First-principles data

With r²SCAN, we obtain for Cl on O's site in a stack of amorphous HfO2 between Ru(0001) electrodes (1.9 Å from the electrode's outer plane at interface 1, at a site bonded to 3 Hf + 1 Ru, 10.5×10¹³ per cm²) (remark: one site in one model; includes another atom's leaving its site) a number of electrons donated to the metal gate by the defect, Bader partitioning of 0.42, a distance from the Cl atom to its nearest bonded neighbour, Ru of 2.53 Å and a q_B(Cl), the net Bader charge of -0.63 e.

With HSE, we obtain for oxygen vacancy in TiN(001)/monoclinic HfO2(010)/TiN(001) capacitor stack with 3.7 nm⁻² of additional oxygen (4.3 Å from the electrode's outer plane at interface 2, in the monoclinic HfO2, at a site bonded to 4 Hf, 9.4×10¹³ per cm²) (remark: one site in one model) a number of electrons donated to the metal gate by the defect, Bader partitioning of 1.06 and a nearest Hf-Hf distance spanning the vacancy of 3.75 Å.

Calculations on Cl on O's site in a stack of monoclinic ZrO2(010) between TiN(001) electrodes with 5.5 more O per nm² (2.1 Å from the electrode's outer plane at interface 1, at a site bonded to 1 Ti + 2 Zr, 9.2×10¹³ per cm²) with r²SCAN (remark: one site in one model) yield a number of electrons donated to the metal gate by the defect, Bader partitioning of 0.38, a distance from the Cl atom to its nearest bonded neighbour, Ti of 2.39 Å and a q_B(Cl), the net Bader charge of -0.69 e.

Calculations on C_O in orthorhombic Hf0.5Zr0.5O2 between TiN(111) electrodes with 5.6 extra O per nm² (6.7 Å from the electrode's outer plane at interface 1, in the orthorhombic Hf0.5Zr0.5O2, at a site bonded to 2 Hf + 1 Zr, 6.3×10¹³ per cm²) with r²SCAN (remark: one site in one model) yield a number of electrons donated to the metal gate by the defect, Bader partitioning of -0.78, a q_B(C), the net Bader charge of -1.81 e and a distance from the C atom to its nearest bonded neighbour, Zr of 2.07 Å.

Calculations on La on Hf's site in a stack of monoclinic HfO2(010) between W(110) electrodes (2.6 Å from the electrode's outer plane at interface 1, at a site bonded to 5 O, 9.4×10¹³ per cm²) with r²SCAN (remark: one site in one model) yield a number of electrons donated to the metal gate by the defect, Bader partitioning of -0.34, a distance from the La atom to its nearest bonded neighbour, O of 2.23 Å and a q_B(La), the net Bader charge of 1.94 e.

With LAK, we obtain for Nb replacing Hf in the Ti3AlC(001)/m-HfO2(001)/Ti3AlC(001) MIM stack (2.2 Å from the electrode's outer plane at interface 1, at a site bonded to 6 O, 7.5×10¹³ per cm²) (remark: one site in one model) a number of electrons donated to the metal gate by the defect, Bader partitioning of -0.64 and a q_B(Nb), the net Bader charge of 1.19 e.

Calculations on an O vacancy in a stack of amorphous Al2O3 sandwiched between TaN(001) electrodes (7.1 Å from the electrode's outer plane at interface 1, in the amorphous Al2O3, at a site bonded to 3 Al, 8.0×10¹³ per cm²) with r²SCAN (remark: one site in one model; unstable Bader basins) yield a number of electrons donated to the metal gate by the defect, Bader partitioning of -0.01.

With HSE, we obtain for Al on Hf's site in a stack of monoclinic HfO2(010) between Pt(111) electrodes (3.1 Å from the electrode's outer plane at interface 1, in the monoclinic HfO2, at a site bonded to 7 O, 9.4×10¹³ per cm²) (remark: one site in one model; the defect moves or rebonds away from this site; run without spin) a number of electrons donated to the metal gate by the defect, Bader partitioning of -0.48 and a q_B(Al), the net Bader charge of 2.58 e.